{"formula": "atomic N adsorbed on α-cristobalite SiO2(101) with 4.9 single silanols per nm²", "case": "coverage 0.61 per nm², reacted: NH (with H from the surface, on O)", "xc": "rev-vdW-DF2//r²SCAN+rVV10", "remark": "the same calculation in r2SCAN+rVV10 missed its lab check; other products may be lower", "reaction energy for chemisorption from the gas, with reaction at the surface (negative = exothermic) [eV]": -2.06}
{"formula": "adsorbed XeF2 on the hydroxylated (-111) surface of monoclinic HfO2, with 2.3 terminal and 2.3 bridging OH groups per nm²", "case": "coverage 0.76 per nm², reacted: split into Xe (on Hf) and 2 × F (on Hf), 2 Xe-F bonds opened", "xc": "ωB97M-V//r²SCAN+rVV10", "remark": "not checked against measurements; other products may be lower", "reaction energy for chemisorption from the gas, with reaction at the surface (negative = exothermic) [eV]": -3.75}